Relaxed structures from a DFT study of these cases:
- a Si vacancy with added 3 H near the interface of SiO2 on the polar faces of 4H-SiC
- a Si vacancy near the interface of SiO2 on the polar faces of 4H-SiC

They can include metastable forms and reference structures, such as a clean host or a free molecule. Learned potentials proposed many of the starting structures, and made any amorphous part.

A periodic cell (C91H11O63Si119, net moment 1 μB), relaxed in r2SCAN:
284
Lattice="11.0972 0 0 -0.4268 11.089 0 -0.8096 0.6209 25.9901" pbc="T T T"
C 4.059 4.63 0.499
C 4.93 1.628 0.638
C 3.171 7.622 0.628
C 7.957 1.038 0.729
C 0.969 5.297 0.72
C 6.156 6.859 0.697
C 8.274 9.023 0.698
C 2.315 10.555 0.75
C 10.847 0.107 0.756
C 1.882 2.377 0.75
C 10.009 3.047 0.777
C 7.029 3.885 0.772
C 9.18 6.062 0.808
C 0.18 8.285 0.796
C 5.301 9.811 0.776
Si 3.623 2.893 1.224
Si 2.751 5.849 1.163
Si 6.591 2.17 1.342
Si 5.735 5.126 1.29
Si 7.851 7.317 1.348
Si 4.876 8.081 1.33
Si 1.893 8.814 1.337
Si 7.03 10.317 1.263
Si 1.456 0.656 1.371
Si 0.601 3.574 1.375
Si 8.733 4.313 1.384
Si -0.229 6.581 1.428
Si 9.98 9.495 1.371
Si 4.03 11.038 1.354
Si 9.629 1.36 1.486
C 2.745 5.838 3.119
C 6.588 2.146 3.229
C 3.614 2.893 3.155
C 5.723 5.107 3.19
C 7.87 7.314 3.23
C 4.873 8.068 3.213
C 1.899 8.801 3.226
C 7.028 10.307 3.185
C 4.029 11.031 3.234
C 1.463 0.663 3.252
C 9.596 1.383 3.322
C 0.613 3.604 3.254
C 8.73 4.351 3.257
C -0.227 6.567 3.282
C 9.994 9.516 3.253
Si 5.303 3.382 3.836
Si 2.334 4.12 3.814
Si 4.442 6.336 3.819
Si 1.49 7.067 3.845
Si 6.586 8.567 3.833
Si 6.164 0.424 3.856
Si 3.178 1.173 3.85
Si 0.204 1.89 3.913
Si 8.292 2.627 3.884
Si 10.439 4.839 3.885
Si 7.432 5.59 3.85
Si 9.576 7.8 3.884
Si 3.6 9.302 3.86
Si 0.612 10.022 3.875
Si 8.72 10.746 3.892
C 6.162 0.412 5.75
C 5.305 3.376 5.738
C 2.335 4.12 5.726
C 7.434 5.591 5.742
C 4.445 6.339 5.723
C 1.485 7.069 5.742
C 6.582 8.561 5.734
C 3.175 1.167 5.754
C 0.193 1.892 5.788
C 8.289 2.627 5.765
C 10.435 4.845 5.765
C 9.576 7.803 5.767
C 3.598 9.299 5.756
C 0.611 10.025 5.77
C 8.715 10.75 5.774
Si 1.472 0.664 6.401
Si 9.571 1.39 6.383
Si 6.577 2.133 6.375
Si 3.604 2.888 6.382
Si 0.632 3.623 6.377
Si 8.72 4.356 6.37
Si 5.721 5.107 6.358
Si 2.753 5.838 6.377
Si -0.225 6.574 6.37
Si 7.857 7.323 6.364
Si 4.875 8.063 6.37
Si 1.897 8.794 6.386
Si 10.001 9.527 6.399
Si 7.007 10.273 6.395
Si 4.028 11.021 6.388
C 8.722 4.354 8.247
C 5.716 5.11 8.242
C -0.224 6.578 8.246
C 7.852 7.329 8.241
C 1.468 0.666 8.292
C 9.569 1.387 8.255
C 6.571 2.126 8.257
C 3.603 2.883 8.282
C 0.635 3.624 8.256
C 2.747 5.836 8.274
C 4.873 8.062 8.266
C 1.891 8.795 8.275
C 9.997 9.531 8.285
C 7.004 10.278 8.288
C 4.023 11.018 8.285
Si 6.983 3.857 8.838
Si 9.152 6.11 8.832
Si 7.865 0.918 8.916
Si 4.872 1.649 8.94
Si 1.9 2.397 8.926
Si 10.031 3.102 8.851
Si 4.023 4.605 8.917
Si 1.041 5.342 8.911
Si 6.152 6.83 8.893
Si 3.17 7.562 8.911
Si 0.184 8.297 8.906
Si 8.283 9.042 8.914
Si 5.298 9.783 8.925
Si 2.32 10.519 8.918
Si -0.675 11.261 8.914
C 10.045 3.088 10.711
C 6.974 3.852 10.687
C 9.15 6.112 10.681
C 7.869 0.928 10.822
C 1.897 2.404 10.833
C 4.025 4.607 10.825
C 1.036 5.337 10.821
C 6.148 6.831 10.79
C 3.163 7.562 10.808
C 0.172 8.292 10.799
C 8.276 9.04 10.816
C 5.297 9.784 10.831
C 2.313 10.52 10.807
C -0.681 11.266 10.808
C 4.869 1.649 10.868
Si 8.723 4.346 11.108
Si 1.459 0.671 11.42
Si 5.758 5.095 11.397
Si -0.271 6.556 11.412
Si 7.865 7.288 11.404
Si 1.874 8.796 11.426
Si 9.992 9.537 11.418
Si 7.007 10.291 11.449
Si 9.578 1.422 11.462
Si 6.594 2.17 11.451
Si 3.59 2.899 11.506
Si 0.594 3.616 11.463
Si 2.747 5.839 11.456
Si 4.865 8.058 11.452
Si 4.008 10.997 11.487
C 8.747 4.298 12.831
C 1.463 0.672 13.278
C 5.805 5.087 13.276
C -0.285 6.521 13.318
C 7.978 7.149 13.286
C 4.741 8.021 13.342
C 1.83 8.797 13.302
C 9.986 9.55 13.293
C 7.032 10.434 13.322
C 9.594 1.449 13.443
C 6.602 2.205 13.376
C 0.562 3.618 13.419
C 2.759 5.839 13.359
C 4.003 10.981 13.408
C 3.572 2.918 13.47
Si 7.643 5.377 13.811
H 7.227 7.761 13.773
H 5.672 8.338 13.801
H 6.817 9.47 13.772
Si 8.356 2.853 13.891
Si 10.192 4.774 13.863
Si 4.517 6.286 13.923
Si 1.412 7.061 13.909
Si 9.596 7.799 13.881
Si 0.587 10.044 13.903
Si 6.141 0.483 13.968
Si 3.151 1.145 13.973
Si 0.224 1.875 14.008
Si 5.334 3.426 13.967
Si 3.494 9.221 14.036
Si 8.73 10.796 13.964
Si 2.235 4.188 14.053
C 8.717 4.367 15.158
H 1.266 7.139 15.359
O 9.518 7.936 15.515
O 6.03 0.508 15.581
O 2.953 1.021 15.607
O 5.506 3.633 15.599
O 4.774 6.171 15.551
O 0.65 10.214 15.552
O 8.741 10.537 15.6
O 0.431 1.664 15.671
O 1.997 4.483 15.673
O 3.319 8.957 15.662
O 7.074 8.51 15.995
Si 1.528 0.543 16.242
H 8.692 4.409 16.244
Si 8.594 9.054 16.264
Si 5.188 4.929 16.521
Si 6.241 0.786 17.14
H 10.41 1.771 17.104
Si 2.411 5.139 17.108
O 2.469 6.755 17.11
Si 3.107 8.253 17.124
O 7.459 1.831 17.316
O 3.891 4.573 17.42
O 6.29 5.297 17.639
O 4.907 1.447 17.794
O 4.577 8.202 17.789
O 9.036 9.037 17.806
O 6.159 10.42 17.788
O 1.231 11.499 17.842
O 10.021 1.541 17.96
O 2.107 9.1 18.079
O 1.51 4.589 18.335
Si 8.618 2.179 18.391
O 8.751 3.8 18.523
Si 5.661 9.09 18.582
O 9.021 6.509 18.704
Si 8.506 8.031 18.962
O 6.89 8.129 18.993
Si 1.511 10.325 18.956
Si 4.58 2.239 19.177
Si 5.909 5.069 19.239
O 3.014 2.619 19.296
O 5.514 3.514 19.418
Si 8.737 5.109 19.482
Si 1.896 3.716 19.661
H 4.861 5.97 19.709
O 0.115 10.029 19.705
O 8.165 1.47 19.779
O 4.961 9.625 19.928
O 7.255 5.277 20.115
O 0.542 3.007 20.204
O 2.57 10.666 20.155
O 4.989 1.208 20.345
O 9.103 8.57 20.353
O 9.819 4.887 20.654
Si 4.12 10.779 20.657
O 2.441 4.675 20.881
Si -0.968 9.71 20.861
Si 8.681 1.181 21.279
Si -0.504 3.616 21.299
O 9.271 11.005 21.315
O 9.531 2.491 21.729
O 1.056 6.719 21.763
O -0.198 9.064 22.134
O 7.369 0.941 22.219
Si 1.657 5.266 22.178
O 4.566 10.637 22.211
O 0.421 4.232 22.503
Si 0.2 7.649 22.777
Si 5.638 11.52 23.064
O 9.966 6.806 23.205
O 2.541 5.522 23.51
O 5.212 1.56 23.816
O 8.829 4.461 24.093
O 1.144 7.898 24.076
O 4.112 3.698 24.219
O 9.757 2.029 24.313
O 5.087 5.987 24.312
O 3.938 8.18 24.27
O 6.677 8.247 24.276
O 2.383 10.11 24.328
O 8.714 10.367 24.331
O 6.17 10.661 24.314
O -0.002 11.243 24.327
O 2.62 1.581 24.361
Si 9.587 5.878 24.466
Si 3.685 5.175 24.605
Si 4.076 2.199 24.741
Si 5.323 7.511 24.819
Si 2.445 8.558 24.771
Si 7.319 9.668 24.835
Si 1.498 11.316 24.897
Si 9.631 11.624 24.882
Si 8.792 3.122 25.039
O 7.435 2.145 25.32
O -0.099 5.657 25.282
O 8.545 6.763 25.35
H 0.99 3.009 25.645
H 6.25 4.494 25.668
H -0.649 8.859 25.691
H 4.459 10.441 25.674

A periodic cell (C91H11O63Si119, charge -1), relaxed in r2SCAN:
284
Lattice="11.0972 0 0 -0.4268 11.089 0 -0.8096 0.6209 25.9901" pbc="T T T"
C 4.058 4.63 0.502
C 4.929 1.628 0.641
C 3.17 7.621 0.631
C 7.957 1.037 0.731
C 0.968 5.296 0.724
C 6.155 6.858 0.699
C 8.272 9.023 0.697
C 10.846 0.106 0.758
C 1.881 2.376 0.752
C 10.009 3.046 0.779
C 7.028 3.884 0.774
C 9.179 6.061 0.81
C 0.179 8.283 0.798
C 5.3 9.81 0.777
C 2.314 10.554 0.752
Si 3.622 2.892 1.23
Si 2.75 5.848 1.17
Si 6.591 2.169 1.346
Si 5.734 5.124 1.294
Si 4.875 8.08 1.335
Si 1.891 8.813 1.342
Si 7.029 10.316 1.269
Si 1.455 0.655 1.376
Si 0.601 3.573 1.38
Si 8.733 4.312 1.388
Si -0.23 6.58 1.433
Si 7.85 7.316 1.351
Si 9.979 9.494 1.375
Si 4.03 11.037 1.359
Si 9.628 1.359 1.491
C 2.744 5.836 3.122
C 6.588 2.144 3.231
C 3.614 2.891 3.156
C 5.722 5.105 3.191
C 7.869 7.313 3.231
C 4.873 8.066 3.215
C 1.898 8.799 3.228
C 7.028 10.305 3.187
C 4.029 11.029 3.236
C 1.462 0.661 3.254
C 9.595 1.381 3.324
C 0.612 3.602 3.256
C 8.729 4.35 3.258
C -0.228 6.565 3.283
C 9.993 9.514 3.254
Si 5.303 3.38 3.842
Si 2.334 4.118 3.82
Si 4.442 6.334 3.825
Si 6.585 8.565 3.84
Si 6.164 0.422 3.862
Si 3.178 1.171 3.856
Si 0.203 1.888 3.919
Si 8.292 2.626 3.89
Si 10.438 4.837 3.891
Si 7.432 5.588 3.856
Si 1.489 7.065 3.851
Si 9.575 7.798 3.89
Si 3.6 9.3 3.866
Si 0.611 10.02 3.88
Si 8.719 10.744 3.898
C 5.304 3.374 5.739
C 2.334 4.117 5.727
C 7.434 5.589 5.743
C 4.445 6.336 5.725
C 1.483 7.066 5.743
C 6.582 8.558 5.735
C 6.161 0.409 5.751
C 3.175 1.165 5.755
C 0.192 1.89 5.789
C 8.289 2.624 5.766
C 10.435 4.842 5.766
C 9.575 7.8 5.768
C 3.598 9.296 5.757
C 0.61 10.023 5.771
C 8.715 10.747 5.776
Si 1.472 0.661 6.407
Si 9.57 1.388 6.39
Si 6.577 2.131 6.381
Si 3.604 2.885 6.388
Si 0.631 3.621 6.383
Si 8.719 4.354 6.378
Si 5.721 5.105 6.366
Si 2.752 5.835 6.383
Si -0.227 6.571 6.378
Si 7.856 7.32 6.373
Si 4.876 8.059 6.378
Si 1.896 8.792 6.392
Si 9.999 9.524 6.408
Si 7.007 10.27 6.404
Si 4.028 11.018 6.395
C 8.721 4.351 8.247
C 5.716 5.107 8.243
C -0.225 6.576 8.247
C 7.852 7.326 8.241
C 1.467 0.663 8.292
C 9.568 1.385 8.255
C 6.57 2.122 8.257
C 3.602 2.879 8.282
C 0.634 3.621 8.255
C 2.746 5.832 8.272
C 4.875 8.057 8.268
C 1.891 8.792 8.275
C 9.996 9.528 8.287
C 7.005 10.273 8.291
C 4.023 11.015 8.287
Si 6.983 3.854 8.844
Si 9.149 6.109 8.848
Si 7.865 0.915 8.922
Si 4.873 1.646 8.945
Si 1.898 2.394 8.931
Si 10.029 3.1 8.857
Si 4.023 4.603 8.921
Si 1.038 5.34 8.917
Si 6.158 6.827 8.909
Si 3.169 7.558 8.915
Si 0.182 8.294 8.914
Si 8.282 9.033 8.931
Si 5.298 9.778 8.932
Si 2.319 10.515 8.924
Si -0.677 11.258 8.92
C 10.044 3.086 10.711
C 6.973 3.847 10.687
C 9.142 6.115 10.685
C 7.868 0.927 10.821
C 1.896 2.4 10.833
C 4.024 4.602 10.821
C 1.034 5.334 10.819
C 6.151 6.827 10.796
C 3.159 7.557 10.803
C 0.172 8.289 10.799
C 8.275 9.036 10.822
C 5.297 9.779 10.831
C 2.314 10.516 10.809
C -0.682 11.266 10.807
C 4.869 1.645 10.869
Si 8.724 4.351 11.115
Si 1.457 0.666 11.422
Si 5.759 5.092 11.398
Si -0.281 6.551 11.42
Si 1.873 8.789 11.429
Si 9.989 9.533 11.422
Si 9.577 1.421 11.47
Si 6.597 2.167 11.457
Si 3.589 2.895 11.506
Si 0.592 3.615 11.466
Si 2.745 5.834 11.456
Si 7.856 7.295 11.503
Si 4.865 8.045 11.45
Si 7.012 10.286 11.452
Si 4.011 10.991 11.489
C 8.736 4.296 12.833
C 1.463 0.667 13.28
C 5.804 5.073 13.267
C -0.277 6.523 13.315
C 7.934 7.198 13.333
C 4.757 8.011 13.335
C 1.843 8.791 13.304
C 9.991 9.546 13.283
C 7.033 10.418 13.319
C 6.604 2.191 13.382
C 0.558 3.616 13.419
C 2.763 5.833 13.357
C 4.007 10.977 13.41
C 9.588 1.446 13.451
C 3.572 2.912 13.467
H 5.765 8.236 13.683
H 6.878 9.405 13.69
Si 7.65 5.448 13.787
Si 8.352 2.868 13.899
Si 10.183 4.787 13.858
Si 4.527 6.276 13.906
Si 1.41 7.055 13.904
Si 9.549 7.784 13.867
Si 0.585 10.03 13.899
Si 6.15 0.463 13.973
Si 3.151 1.14 13.969
Si 0.218 1.872 14.003
Si 5.34 3.421 13.957
Si 2.234 4.184 14.045
Si 3.516 9.212 14.03
Si 8.732 10.777 13.958
C 8.716 4.388 15.156
H 7.031 7.856 15.311
H 1.284 7.128 15.355
O 4.791 6.172 15.545
O 9.638 7.953 15.507
O 6.037 0.487 15.591
O 2.954 1.024 15.605
O 5.498 3.623 15.595
O 0.659 10.21 15.551
O 8.727 10.492 15.589
O 0.427 1.661 15.671
O 2.006 4.479 15.672
O 3.327 8.959 15.662
O 7.114 8.418 16.102
Si 1.528 0.542 16.23
H 8.705 4.433 16.242
Si 8.636 8.996 16.242
Si 5.194 4.922 16.509
Si 6.227 0.802 17.143
H 10.401 1.758 17.082
Si 2.418 5.141 17.099
O 2.478 6.757 17.117
Si 3.11 8.257 17.119
O 7.449 1.845 17.321
O 3.898 4.577 17.421
O 6.291 5.283 17.64
O 4.892 1.504 17.761
O 4.577 8.211 17.792
O 9.029 9.035 17.802
O 1.229 11.501 17.836
O 6.11 10.474 17.87
O 10.021 1.555 17.95
O 2.111 9.102 18.082
O 1.517 4.594 18.333
Si 8.617 2.187 18.384
O 8.75 3.805 18.538
Si 5.646 9.104 18.6
O 9.007 6.516 18.714
Si 1.507 10.329 18.947
Si 8.495 8.042 18.959
O 6.882 8.151 19.014
Si 4.572 2.248 19.165
Si 5.897 5.075 19.235
O 3.004 2.616 19.314
O 5.49 3.527 19.449
Si 8.722 5.117 19.488
Si 1.891 3.724 19.659
H 4.856 5.989 19.695
O 0.113 10.033 19.703
O 8.175 1.477 19.778
O 4.926 9.577 19.966
O 7.24 5.282 20.121
O 0.531 3.025 20.203
O 2.557 10.678 20.156
O 5.003 1.188 20.302
O 9.1 8.578 20.353
O 9.802 4.898 20.669
Si 4.11 10.774 20.651
O 2.437 4.68 20.884
Si -0.97 9.714 20.856
Si 8.683 1.187 21.277
Si -0.513 3.628 21.3
O 9.273 11.011 21.321
O 9.531 2.497 21.737
O 1.053 6.724 21.765
O -0.202 9.068 22.133
O 7.367 0.948 22.217
Si 1.654 5.271 22.179
O 4.548 10.668 22.213
O 0.416 4.24 22.506
Si 0.196 7.655 22.777
Si 5.636 11.531 23.062
O 9.963 6.81 23.208
O 2.537 5.527 23.512
O 5.222 1.572 23.826
O 8.832 4.46 24.095
O 1.141 7.902 24.076
O 4.099 3.699 24.22
O 9.762 2.031 24.317
O 5.084 5.986 24.313
O 3.935 8.177 24.272
O 6.673 8.248 24.278
O 2.383 10.108 24.331
O 8.711 10.371 24.332
O 6.167 10.66 24.305
O -0.002 11.241 24.33
O 2.624 1.575 24.361
Si 9.588 5.879 24.469
Si 3.679 5.177 24.609
Si 4.075 2.201 24.747
Si 5.321 7.51 24.823
Si 2.442 8.556 24.776
Si 7.315 9.67 24.835
Si 1.498 11.314 24.901
Si 9.631 11.624 24.886
Si 8.795 3.122 25.043
O 7.441 2.142 25.321
O -0.098 5.659 25.284
O 8.542 6.761 25.351
H 0.989 3.008 25.647
H 6.25 4.493 25.669
H -0.65 8.858 25.693
H 4.459 10.44 25.675

A periodic cell (C91H11O63Si119, charge +1), relaxed in r2SCAN:
284
Lattice="11.0972 0 0 -0.4268 11.089 0 -0.8096 0.6209 25.9901" pbc="T T T"
C 4.059 4.634 0.497
C 4.929 1.633 0.638
C 3.171 7.624 0.624
C 7.958 1.039 0.726
C 1.883 2.38 0.748
C 0.969 5.299 0.717
C 6.157 6.861 0.693
C 8.275 9.025 0.694
C 2.315 10.558 0.746
C 10.848 0.11 0.753
C 10.01 3.049 0.775
C 7.03 3.887 0.768
C 9.181 6.064 0.805
C 0.181 8.287 0.793
C 5.301 9.814 0.774
Si 3.623 2.897 1.22
Si 2.751 5.851 1.158
Si 6.592 2.173 1.336
Si 5.736 5.128 1.282
Si 7.852 7.319 1.341
Si 4.876 8.083 1.323
Si 1.894 8.816 1.33
Si 7.031 10.319 1.256
Si 4.03 11.041 1.349
Si 1.456 0.659 1.365
Si 0.602 3.577 1.369
Si 8.734 4.315 1.377
Si -0.228 6.583 1.422
Si 9.981 9.498 1.365
Si 9.63 1.363 1.482
C 2.745 5.84 3.118
C 1.464 0.666 3.25
C 6.589 2.148 3.227
C 3.615 2.895 3.154
C 5.724 5.109 3.187
C 7.871 7.316 3.227
C 4.874 8.069 3.209
C 1.9 8.803 3.223
C 7.029 10.309 3.182
C 4.03 11.033 3.232
C 9.597 1.385 3.321
C 0.614 3.606 3.253
C 8.731 4.353 3.254
C -0.226 6.569 3.28
C 9.995 9.519 3.25
Si 6.166 0.426 3.847
Si 3.179 1.176 3.843
Si 5.304 3.384 3.829
Si 2.335 4.122 3.808
Si 7.433 5.591 3.841
Si 4.443 6.338 3.81
Si 1.492 7.07 3.837
Si 6.587 8.569 3.824
Si 0.205 1.892 3.907
Si 8.293 2.629 3.877
Si 10.44 4.841 3.878
Si 9.577 7.802 3.875
Si 3.601 9.304 3.852
Si 0.614 10.024 3.867
Si 8.721 10.748 3.885
C 6.163 0.414 5.747
C 5.305 3.377 5.735
C 2.335 4.121 5.727
C 7.435 5.593 5.739
C 4.447 6.34 5.72
C 1.487 7.071 5.739
C 6.583 8.563 5.729
C 3.177 1.169 5.752
C 0.194 1.894 5.788
C 8.29 2.628 5.764
C 10.436 4.847 5.764
C 9.578 7.805 5.763
C 3.6 9.301 5.752
C 0.614 10.027 5.767
C 8.717 10.753 5.773
Si 5.721 5.107 6.347
Si 7.857 7.326 6.348
Si 1.475 0.665 6.393
Si 9.573 1.394 6.376
Si 6.577 2.135 6.365
Si 3.605 2.889 6.375
Si 0.631 3.624 6.37
Si 8.72 4.358 6.358
Si 2.755 5.84 6.367
Si -0.222 6.577 6.356
Si 4.876 8.065 6.357
Si 1.899 8.797 6.376
Si 10.004 9.53 6.388
Si 7.008 10.276 6.384
Si 4.029 11.023 6.379
C 8.721 4.355 8.248
C 5.717 5.109 8.238
C -0.219 6.581 8.242
C 7.853 7.332 8.233
C 1.471 0.667 8.291
C 9.57 1.391 8.258
C 6.572 2.126 8.255
C 3.604 2.882 8.282
C 0.634 3.624 8.26
C 2.749 5.837 8.271
C 4.876 8.062 8.26
C 1.896 8.797 8.272
C 10.002 9.534 8.281
C 7.007 10.28 8.284
C 4.026 11.019 8.283
Si 10.029 3.106 8.846
Si 6.98 3.855 8.828
Si 9.155 6.114 8.803
Si 7.866 0.919 8.907
Si 4.873 1.649 8.932
Si 1.902 2.397 8.92
Si 4.023 4.605 8.908
Si 1.046 5.343 8.901
Si 6.151 6.829 8.872
Si 3.173 7.562 8.901
Si 0.19 8.302 8.895
Si 8.288 9.048 8.894
Si 5.3 9.783 8.914
Si 2.324 10.52 8.91
Si -0.671 11.264 8.906
C 10.041 3.091 10.729
C 6.974 3.849 10.688
C 9.166 6.108 10.665
C 7.872 0.927 10.82
C 1.898 2.405 10.833
C 4.028 4.605 10.824
C 1.043 5.336 10.817
C 6.15 6.825 10.779
C 3.17 7.561 10.804
C 0.181 8.292 10.795
C 8.285 9.044 10.805
C 5.302 9.781 10.825
C 2.319 10.52 10.806
C -0.677 11.269 10.807
C 4.872 1.648 10.869
Si 8.71 4.361 11.09
Si 7.86 7.301 11.346
Si 1.466 0.669 11.415
Si 6.596 2.16 11.449
Si 5.758 5.089 11.384
Si 2.753 5.839 11.449
Si -0.256 6.556 11.394
Si 4.872 8.055 11.441
Si 1.887 8.796 11.418
Si 10.003 9.536 11.405
Si 7.01 10.289 11.434
Si 9.578 1.415 11.461
Si 3.593 2.897 11.503
Si 0.602 3.618 11.463
Si 4.016 10.994 11.481
C 8.78 4.298 12.823
C 8.134 7.007 13.182
C 1.473 0.671 13.275
C 5.803 5.07 13.269
C -0.278 6.509 13.303
C 4.79 8.001 13.336
C 1.859 8.794 13.301
C 10.006 9.555 13.285
C 7.05 10.401 13.307
C 9.598 1.449 13.449
C 6.611 2.185 13.39
C 0.568 3.615 13.421
C 2.761 5.834 13.357
C 4.017 10.975 13.408
C 3.576 2.914 13.474
H 6.865 9.409 13.72
H 5.771 8.24 13.753
Si 8.351 2.841 13.903
Si 10.21 4.776 13.87
Si 7.6 5.37 13.857
Si 4.519 6.279 13.924
Si 1.433 7.072 13.914
Si 9.632 7.824 13.894
Si 0.613 10.046 13.904
Si 6.155 0.45 13.976
Si 3.16 1.138 13.977
Si 0.233 1.869 14.013
Si 5.334 3.406 13.975
Si 3.533 9.214 14.034
Si 8.734 10.785 13.966
Si 2.239 4.186 14.061
C 8.71 4.368 15.15
H 1.259 7.141 15.36
O 4.783 6.164 15.548
O 9.562 7.928 15.511
O 6.065 0.416 15.595
O 2.96 1.015 15.608
O 5.525 3.633 15.6
O 0.665 10.21 15.55
O 8.716 10.489 15.591
O 0.439 1.659 15.671
O 1.984 4.493 15.672
O 3.356 8.944 15.66
O 7.102 8.38 15.893
Si 1.535 0.54 16.248
H 8.667 4.42 16.235
H 6.317 8.868 16.16
Si 8.576 9 16.244
Si 5.187 4.922 16.53
H 10.424 1.789 17.127
Si 2.404 5.138 17.114
O 2.476 6.757 17.107
Si 3.113 8.253 17.132
Si 6.232 0.762 17.156
O 7.46 1.795 17.309
O 3.882 4.56 17.408
O 6.28 5.298 17.649
O 4.894 1.454 17.757
O 4.597 8.204 17.779
O 8.956 8.999 17.794
O 6.107 10.401 17.848
O 1.229 11.497 17.845
O 10.018 1.528 17.964
O 2.13 9.114 18.083
O 1.504 4.589 18.337
Si 8.612 2.163 18.394
O 8.732 3.786 18.506
O 8.986 6.491 18.703
Si 5.619 9.081 18.673
Si 8.472 8.007 18.982
O 6.855 8.117 19.039
Si 1.495 10.323 18.965
Si 4.567 2.224 19.157
O 3.005 2.612 19.283
Si 5.9 5.049 19.252
O 5.507 3.492 19.402
Si 8.724 5.086 19.483
Si 1.891 3.71 19.665
H 4.848 5.946 19.72
O 0.088 10.005 19.676
O 8.154 1.459 19.777
O 4.879 9.569 19.998
O 7.246 5.248 20.127
O 0.539 2.996 20.201
O 2.526 10.676 20.182
O 4.986 1.174 20.302
O 9.09 8.559 20.352
O 9.817 4.869 20.642
Si 4.073 10.779 20.692
O 2.441 4.666 20.879
Si -0.978 9.699 20.856
Si 8.673 1.172 21.281
Si -0.505 3.604 21.3
O 9.263 10.995 21.305
O 9.527 2.481 21.724
O 1.051 6.713 21.753
O -0.195 9.059 22.12
O 7.358 0.933 22.213
Si 1.655 5.264 22.176
O 4.529 10.674 22.238
O 0.419 4.226 22.498
Si 0.202 7.645 22.771
Si 5.634 11.533 23.079
O 9.965 6.805 23.199
O 2.537 5.529 23.505
O 5.229 1.583 23.832
O 8.83 4.463 24.09
O 1.146 7.897 24.067
O 4.097 3.702 24.215
O 9.762 2.034 24.308
O 5.086 5.988 24.308
O 3.939 8.181 24.265
O 6.679 8.248 24.27
O 2.382 10.109 24.323
O 8.712 10.373 24.325
O 6.166 10.66 24.316
O -0.001 11.243 24.323
O 2.626 1.577 24.355
Si 9.587 5.88 24.463
Si 3.681 5.181 24.601
Si 4.073 2.207 24.743
Si 5.325 7.513 24.813
Si 2.445 8.557 24.765
Si 7.32 9.668 24.831
Si 1.499 11.316 24.892
Si 9.632 11.627 24.877
Si 8.796 3.124 25.035
O 7.444 2.141 25.319
O -0.098 5.658 25.279
O 8.546 6.766 25.347
H 0.991 3.012 25.642
H 6.252 4.496 25.664
H -0.649 8.861 25.688
H 4.457 10.443 25.671
